{"compound": "calcium ferrite-type strontium indium oxide", "method": "strained cells' stresses (r²SCAN)", "input longitudinal modulus for the AMSET calculation [GPa]": 242}
{"compound": "LiGaO2", "space_group": "Pna21", "method": "strained cells' stresses (r²SCAN)", "input longitudinal modulus for the AMSET calculation [GPa]": 163}
{"compound": "hexagonal Ba3SbBO3", "space_group": "P6_3/mmc", "system": "temperature: 900, bands: hse06, carriers: holes, doping: 19", "method": "strained cells' stresses (r²SCAN+rVV10)", "input longitudinal modulus for the AMSET calculation [GPa]": 89}
{"compound": "rhombohedral Mg3HgTe4", "space_group": "R3m", "system": "temperature: 300, bands: hse06, carriers: electrons, doping: 19", "method": "strained cells' stresses (r²SCAN+rVV10)", "input longitudinal modulus for the AMSET calculation [GPa]": 57}
{"compound": "ternary skutterudite Rh2Ge3Se3", "method": "strained cells' stresses (r²SCAN)", "input longitudinal modulus for the AMSET calculation [GPa]": 201}
{"compound": "CuSe3Br", "space_group": "Pmna", "method": "strained cells' stresses (r²SCAN+rVV10)", "input longitudinal modulus for the AMSET calculation [GPa]": 43}
{"compound": "orthorhombic Na3Cd2Cl7", "space_group": "Cmc2_1", "method": "strained cells' stresses (r²SCAN)", "input longitudinal modulus for the AMSET calculation [GPa]": 43}
{"compound": "ScSbS3", "space_group": "P21/m", "method": "strained cells' stresses (r²SCAN+rVV10)", "input longitudinal modulus for the AMSET calculation [GPa]": 62}